DFT results

Compound, System, Functional, Remark, Result
Pca2_1 Hf0.5Zr0.5O2 (100) slab in vacuum (6 cation layers), "c is the polar axis, cation planes alternate between Hf and Zr, top and bottom surfaces each carry 2 excess O as peroxide per cell (26 Å²)", PBEsol on r2SCAN+rVV10 geometries, not checked against measurements, "surface energy (mean of both faces, relative to the crystal and free O2 at 0 K) 1.8 J/m2; energy relative to the bulk monoclinic (P21/c) phase and free O2 at 0 K 542.8 meV per cation; energy of the crystal that it was cut from relative to the bulk monoclinic (P21/c) phase 55.2 meV per cation; energy change from the bare film (per O added as a peroxide, taking up O2, negative if favorable) 0.234 eV; vacuum level at the polarization's positive face minus that at its negative face -0.14 eV"
free-standing (010) slab of monoclinic (P21/c) ZrO2 with 6 cation layers, 1 added O (peroxo) per side per 27 Å² cell, r2SCAN+rVV10, not checked against measurements, "surface energy (mean of both faces, relative to the crystal and free O2 at 0 K) 1.5 J/m2; energy relative to the bulk monoclinic (P21/c) phase and free O2 at 0 K 416.4 meV per cation; energy change from the bare film (per O added as a peroxide, taking up O2, negative if favorable) -0.181 eV; magnitude of the difference between its faces' vacuum levels 0.00 eV; change in ionisation energy from the bare film (from the bulk band edge, mean of both faces) 0.02 eV"
a free-standing (001) film of 6 cation layers cut from polar orthorhombic (Pca21) HfO2, "polar axis c, with 1 H2O taken up on each face and 1 × (H⁺ taken off on the positive face and H⁺ added on the negative face) per 26 Å² cell", LDA on r2SCAN+rVV10 geometries, not checked against measurements, "surface energy (mean of both faces, relative to the crystal and free H2O at 0 K) 0.7 J/m2; energy relative to the bulk monoclinic (P21/c) phase and free H2O at 0 K 229.3 meV per cation; energy of the crystal that it was cut from relative to the bulk monoclinic (P21/c) phase 48.6 meV per cation"